Calculated properties

| Crystal | Symmetry | Functional | ε′(633 nm) | Imaginary permittivity ε″ at 633 nm |
|---|---|---|---|---|
| FeNiGe4 | I4/mcm, no. 140 | DFT-r2SCAN | 1.7 | 27 |